1. RhGa contact on O-terminated diamond(110): r2SCAN with HSE06 band edges (remark: this method failed its lab check) n-SBH 3.73 eV, p-SBH 1.56 eV
2. AlP–Al0.3125Ga0.6875P heterointerface, (001) orientation, at the in-plane lattice constant of GaP: HSE06 + SOC conduction band offset E_c(Al0.3125Ga0.6875P) − E_c(AlP) 0.427 eV, valence band offset E_v(AlP) − E_v(Al0.3125Ga0.6875P) -0.414 eV, calculated band gap of AlP 2.204 eV, calculated band gap of Al0.3125Ga0.6875P 2.218 eV
3. Zr2Ga on Si(110): r2SCAN with HSE06 band edges (remark: this method failed its lab check) n-SBH 0.29 eV, p-SBH 0.83 eV
4. In0.875Al0.125As–AlP0.1875Sb0.8125 heterointerface, (001) orientation, at the in-plane lattice constant of Al0.9375Ga0.0625Sb: HSE06 + SOC conduction band offset E_c(AlP0.1875Sb0.8125) − E_c(In0.875Al0.125As) 0.982 eV, valence band offset E_v(In0.875Al0.125As) − E_v(AlP0.1875Sb0.8125) -0.118 eV, calculated band gap of In0.875Al0.125As 0.356 eV, calculated band gap of AlP0.1875Sb0.8125 1.221 eV